Task: estimate the DFT (PBEsol) result for In₆P₃BiSb₂ (P3m1).
Answer: spectral reflectance at 589 nm 39.24 %, refractive index n (λ = 589 nm) 3.768, k (589 nm) 1.439, refractive index n (λ = 193 nm) 0.835 and k (193 nm) 2.159

Q: What does DFT (r2SCAN) give for Zr3NbAl2C2 (P3m1)?
A: The bulk modulus K is 142 GPa.

Task: estimate the hybrid DFT (HSE06) result for IrMo₃Ta₄ (Pmmm).
Answer: lowest q = 0 optical phonon frequency ν_opt (minus sign if imaginary) 87.86 cm⁻¹

Q: What does hybrid DFT (HSE06) give for GaZn₂AgO₄ (I-42m)?
A: The calculated lowest direct bandgap is 1.884 eV.

Task: estimate the r²SCAN+D3(BJ) result for In₂B₃N₄As (Imm2) (+3% biaxial strain in the (001) plane).
Answer: average volume per atom 12 Å^3/atom

Task: estimate the DFT (PBEsol) result for SnSb2O6 (C2/c).
Answer: average volume per atom 13 Å^3/atom

Task: estimate the GFN1-xTB (tight binding) result for ZrIr7 (Fm-3m) (+1% uniaxial strain along [110]).
Answer: strain-induced change in total energy 1.358 meV per atom and uniaxial tensile stress (negative in compression) 2.357 GPa

Task: estimate the hybrid DFT (HSE06) result for AgCu₂Pd (P4/mmm).
Answer: calculated energy band gap 0.0 eV

Task: estimate the DFT (PBEsol) result for Zn₂CdSnO₄ (P3m1).
Answer: near-Fermi-level density of states (DOS, window half-width ≈ 0.2 eV) 0.099 states/eV per atom

Q: What does DFT-LDA give for Mo₃Ti (Fm-3m) (+3% biaxial strain in the (111) plane, other dimensions held)?
A: The calculated energy band gap is 0.0 eV.

Q: What does DFT (r2SCAN) give for ordered EuLaSb₀.₇₅As₀.₂₅ (Amm2)?
A: The near-Fermi-level density of states (DOS, window half-width ≈ 0.4 eV) is 2.118 states/eV per atom, the electron spin polarization in an energy window around E_F is 75.17 % and the highest spin moment of any atom is 7.019 μ_B.

Task: estimate the PET-OMat-S (machine-learned potential) result for NiGd₂SrO₅ (Immm).
Answer: G_H 54.92 GPa, aggregate Young's modulus Y (VRH) 143.8 GPa, ν_VRH 0.309, polycrystalline longitudinal elastic wave velocity v_l 5.271 km s⁻¹, aggregate shear-wave velocity V_S 2.772 km s⁻¹ and Debye temperature Θ_D from the average sound velocity 383.3 K

Task: estimate the DFT (r2SCAN) result for YFeO₃ (yttrium orthoferrite) (R-3c).
Answer: net magnetization 1.0 μB per atom

Task: estimate the MACE-MPA-0 (machine-learned potential) result for CoTiAl6 (P-6m2).
Answer: second-order elastic constant C44 54.69 GPa, ν_VRH 0.312, polycrystalline longitudinal elastic wave velocity v_l 7.214 km s⁻¹, aggregate shear-wave velocity V_S 3.773 km s⁻¹ and Debye temperature Θ_D from the average sound velocity 504.1 K

Q: What does DFT (PBEsol) give for K2HgSiTe4 (P42/mcm) (P-42m order with 0% unlike pairs)?
A: The average volume per atom is 31 Å^3/atom.

Task: estimate the SevenNet-0 (machine-learned potential) result for MnCu₄Te₄ (I-42m) (remark: without LO-TO splitting).
Answer: highest-frequency Γ mode without LO–TO splitting 185 cm⁻¹

Q: What does DFT (r2SCAN) give for SiTe₃ (P4/mmm)?
A: The bulk modulus K is 54 GPa.

Q: What does HSEsol give for ordered TiTaTe₀.₂₅Se₀.₇₅ (I4mm)?
A: The near-Fermi-level density of states (DOS, window half-width ≈ 0.4 eV) is 0.434 states/eV per atom.

Q: What does hybrid DFT (HSE06) give for VMg₂O₃ (Immm) (-2% uniaxial strain along [010])?
A: The unit-cell edge length a is 2.978 angstrom, the b is 4.168 angstrom, the lattice constant c is 9.081 angstrom, the mass density is 4.347 g/cm^3, the nearest-neighbor distance averaged over all atoms is 2.085 angstrom and the shortest bond length from O to its first coordination sphere is 2.084 angstrom.

Task: estimate the hybrid DFT (HSE06) result for GeSc2Te4 (I-4m2).
Answer: calculated lowest direct bandgap 0.825 eV

Task: estimate the DFT (PBEsol) result for SnCu₂SrSb₂ (P-3m1).
Answer: bulk modulus K 57 GPa

Task: estimate the PET-MAD-S 1.6 (machine-learned potential) result for Pb₃Sn₃C₄Ge₂ (Pmm2) (-1% uniaxial strain along [100]).
Answer: average volume per atom 21 Å^3/atom

Q: What does DFT (r2SCAN) give for Al₂Pd₅Y (I4/mmm)?
A: The near-Fermi-level density of states (DOS, window half-width ≈ 0.2 eV) is 0.250 states/eV per atom.

Task: estimate the DFT (PBEsol) result for Cu₃AlPt₂TaTi (Pmm2) (-2% biaxial strain in the (001) plane).
Answer: near-Fermi-level density of states (DOS, window half-width ≈ 0.2 eV) 0.626 states/eV per atom, strain-induced change in total energy 5.553 meV per atom and average in-plane stress (σ_xx + σ_yy)/2 (tensile > 0) -3.082 GPa

Q: What does PET-OMat-S (machine-learned potential) give for V11Ni (Immm)?
A: The bulk modulus K is 177 GPa.

Task: estimate the PBEsol+D3 result for ordered Mg₀.₅Zn₀.₅O (Cm) (-0.8% biaxial strain in the (001) plane) (remark: doubtful).
Answer: harmonic mean of the directional hole effective masses 0.881 m₀

Task: estimate the DD-RSH-CAM result for TaCs₂OCl₅ (I4mm).
Answer: calculated energy band gap 6.2 eV

Task: estimate the AK13 result for Bi₂WO₆ (bismuth tungstate) (C2/m) (-4.5% uniaxial strain along [010], other dimensions held).
Answer: electron band mass 1.50 m₀

Q: What does hybrid DFT (HSE06) give for Al2Ga2S5Se (C2)?
A: The average volume per atom is 18 Å^3/atom.

Q: What does DFT (r2SCAN) give for MgCu₂GeS₂Se₂ (C2)?
A: The electron band mass is 0.16 m₀.

Q: What does BEEF-vdW give for Ni₆Pd₂Mn (C2/m)?
A: The near-Fermi-level density of states (DOS, window half-width ≈ 0.2 eV) is 1.209 states/eV per atom, the electron spin polarization in an energy window around E_F is -62.67 % and the highest spin moment of any atom is 3.443 μ_B.

Task: estimate the DFT (r2SCAN) result for CuZn₇ (Fmmm) (-3% biaxial strain in the (010) plane) (remark: doubtful).
Answer: strain-induced change in total energy 11.07 meV per atom